{"compound": "Ta", "space_group": "Im-3m", "system": "P interstitial (P(i)), under 1 bar of P2, if no compound forms", "method": "RPBE on rescaled r²SCAN geometries", "remark": "not checked against measurements", "log10 of the solubility in P atoms per host atom (400 °C)": -2.2, "log10 of the solubility in P atoms per host atom (800 °C)": -3.1}
{"compound": "TaN", "space_group": "P-6m2", "system": "P interstitial (P(i)), P takes a site of N and pushes that atom out, under 1 bar each of PH3 and H2, if no compound forms", "method": "RPBE on rescaled r²SCAN geometries", "remark": "not checked against measurements; the small cell strains the interstitial, raising its energy", "log10 of the solubility in P atoms per host atom (100 °C)": -90.9, "log10 of the solubility in P atoms per host atom (400 °C)": -50.1, "log10 of the solubility in P atoms per host atom (800 °C)": -31.0}
{"compound": "TaC", "space_group": "Fm-3m", "system": "P interstitial (P(i)), P takes a site of C and pushes that atom out, under 1 bar each of PH3 and H2, if no compound forms", "method": "r²SCAN", "remark": "not checked against measurements; the small cell strains the interstitial, raising its energy", "log10 of the solubility in P atoms per host atom (100 °C)": -94.5, "log10 of the solubility in P atoms per host atom (400 °C)": -51.7, "log10 of the solubility in P atoms per host atom (800 °C)": -31.8}